First-principles data

* MgSeO4 in Pmn21: HSE06 (remark: doubtful: it includes the strain energy of another functional's geometry) E − E(Cmcm) 41.65 meV per atom
* ZrSi2 in P6/mmm: LDA (remark: doubtful: it includes the strain energy of another functional's geometry) E − E(Cmcm) 373.0 meV per atom
* ZrSi in Pm-3m: WC (remark: doubtful: it includes the strain energy of another functional's geometry) E − E(Cmcm) 596.6 meV per atom
* NiB in I41/amd: HSE06 (remark: doubtful: it includes the strain energy of another functional's geometry) E − E(Cmcm) 32.35 meV per atom